Simulation summary

Q: What does r2SCAN give for trigonal intermetallic Y<sub>3</sub>Zn<sub>2</sub>Al (space group P-3m1, no. 164)?
A: The mean Y Bader volume is 17.7 Å³, the mean Zn Bader volume is 26.9 Å³ and the mean Al Bader volume is 31.2 Å³.

Task: estimate the r2SCAN result for tetragonal intermetallic Y<sub>3</sub>HfPd<sub>12</sub> (space group P4/mmm, no. 123).
Answer: mean Y Bader volume 13.2 Å³, mean Hf Bader volume 12.5 Å³ and mean Pd Bader volume 18.1 Å³

Q: What does r2SCAN+rVV10 give for BaAu3Bi (space group C2/m)?
A: The mean Ba Bader volume is 26.4 Å³, the mean Au Bader volume is 25.2 Å³ and the mean Bi Bader volume is 27.4 Å³.

Task: estimate the r2SCAN result for Pt2AuAl4 (space group C2/m).
Answer: mean Pt Bader volume 32.3 Å³, mean Au Bader volume 28.0 Å³ and mean Al Bader volume 6.9 Å³

Q: What does r2SCAN give for Y3CS2 (space group Immm)?
A: The mean Y Bader volume is 14.7 Å³, the mean C Bader volume is 22.0 Å³ and the mean S Bader volume is 26.2 Å³.

Q: What does r2SCAN give for orthorhombic intermetallic CrFe<sub>3</sub> (space group Immm, no. 71)?
A: The mean Cr Bader volume is 11.1 Å³ and the mean Fe Bader volume is 12.0 Å³.

Q: What does r2SCAN give for LiInZrS4 (space group Imma)?
A: The mean Li Bader volume is 3.8 Å³, the mean In Bader volume is 15.1 Å³, the mean Zr Bader volume is 12.4 Å³ and the mean S Bader volume is 30.7 Å³.

Task: estimate the r2SCAN result for Pd3Ag (space group Imm2).
Answer: mean Pd Bader volume 15.7 Å³ and mean Ag Bader volume 15.0 Å³

Task: estimate the r2SCAN+rVV10 result for monoclinic Tl<sub>2</sub>SeBr<sub>6</sub> (space group P2<sub>1</sub>/c, no. 14).
Answer: mean Tl Bader volume 31.0 Å³, mean Se Bader volume 15.6 Å³ and mean Br Bader volume 32.7 Å³

Q: What does r2SCAN give for tetragonal calcium gold gallium germanide (CaAu<sub>2</sub>GaGe) (space group P4/nmm, no. 129)?
A: The mean Ca Bader volume is 14.4 Å³, the mean Au Bader volume is 25.8 Å³, the mean Ga Bader volume is 16.6 Å³ and the mean Ge Bader volume is 18.8 Å³.

Task: estimate the r2SCAN result for hexagonal Y<sub>3</sub>Ca<sub>2</sub>Si<sub>3</sub>O<sub>13</sub> (space group P6<sub>3</sub>/m, no. 176).
Answer: mean Ca Bader volume 11.8 Å³, mean Y Bader volume 12.4 Å³, mean Si Bader volume 2.8 Å³ and mean O Bader volume 14.8 Å³

Q: What does r2SCAN give for orthorhombic intermetallic SrAg<sub>2</sub>GaAl (space group Imm2, no. 44)?
A: The mean Sr Bader volume is 19.8 Å³, the mean Ag Bader volume is 25.0 Å³, the mean Ga Bader volume is 24.6 Å³ and the mean Al Bader volume is 16.2 Å³.

Task: estimate the r2SCAN+rVV10 result for orthorhombic indium chloride (InCl) (space group Cmcm, no. 63).
Answer: mean In Bader volume 26.9 Å³ and mean Cl Bader volume 29.3 Å³

Q: What does r2SCAN+U give for Sr2GdMoO6 (space group P21/c)?
A: The mean Sr Bader volume is 16.6 Å³, the mean Gd Bader volume is 14.1 Å³, the mean Mo Bader volume is 9.3 Å³ and the mean O Bader volume is 14.2 Å³.

Task: estimate the r2SCAN result for CeAu3Al7 (space group R-3c, No. 167).
Answer: mean Ce Bader volume 20.4 Å³, mean Au Bader volume 35.2 Å³ and mean Al Bader volume 10.7 Å³

Task: estimate the r2SCAN+U result for monoclinic bismuth zinc chromium oxide (Bi<sub>2</sub>ZnCrO<sub>6</sub>) (space group Cm, no. 8).
Answer: mean Bi Bader volume 18.7 Å³, mean Zn Bader volume 9.5 Å³, mean Cr Bader volume 7.0 Å³ and mean O Bader volume 12.4 Å³

Task: estimate the r2SCAN result for hexagonal strontium platinum phosphide (SrPt<sub>2</sub>P) (space group P6<sub>2</sub>22, no. 180).
Answer: mean Sr Bader volume 17.6 Å³, mean Pt Bader volume 22.6 Å³ and mean P Bader volume 16.6 Å³

Task: estimate the r2SCAN result for cubic rhodium zirconium oxide (Rh<sub>2</sub>Zr<sub>2</sub>O<sub>7</sub>) (space group Fd-3m, no. 227).
Answer: mean Rh Bader volume 12.8 Å³, mean Zr Bader volume 9.9 Å³ and mean O Bader volume 10.7 Å³

Q: What does r2SCAN give for orthorhombic intermetallic CaLaPd<sub>10</sub> (space group Pmmm, no. 47)?
A: The mean Ca Bader volume is 13.9 Å³, the mean La Bader volume is 20.8 Å³ and the mean Pd Bader volume is 18.3 Å³.

Task: estimate the r2SCAN result for tetragonal intermetallic Ti<sub>4</sub>Fe<sub>3</sub>Pd (space group P4/mmm, no. 123).
Answer: mean Ti Bader volume 10.2 Å³, mean Fe Bader volume 16.9 Å³ and mean Pd Bader volume 20.9 Å³

Task: estimate the r2SCAN+rVV10 result for monoclinic Pb<sub>3</sub>Br<sub>5</sub>Cl (space group C2/m, no. 12).
Answer: mean Pb Bader volume 25.4 Å³, mean Br Bader volume 41.4 Å³ and mean Cl Bader volume 35.2 Å³

Q: What does r2SCAN+rVV10 give for triclinic C<sub>14</sub>H<sub>13</sub>AgBF<sub>4</sub>N<sub>5</sub> (space group P-1, no. 2)?
A: The mean Ag Bader volume is 21.7 Å³, the mean B Bader volume is 1.0 Å³, the mean C Bader volume is 9.8 Å³, the mean N Bader volume is 14.9 Å³, the mean H Bader volume is 6.0 Å³ and the mean F Bader volume is 16.6 Å³.

Q: What does r2SCAN+U+rVV10 give for trigonal potassium cobalt bromide (K<sub>6</sub>Co<sub>3</sub>Br<sub>14</sub>) (space group P3, no. 143)?
A: The mean K Bader volume is 21.4 Å³, the mean Co Bader volume is 12.6 Å³ and the mean Br Bader volume is 40.0 Å³.

Task: estimate the r2SCAN+rVV10 result for orthorhombic AgYCaTeSe<sub>2</sub> (space group Cmcm, no. 63).
Answer: mean Ag Bader volume 20.6 Å³, mean Ca Bader volume 14.9 Å³, mean Y Bader volume 15.6 Å³, mean Te Bader volume 38.5 Å³ and mean Se Bader volume 34.5 Å³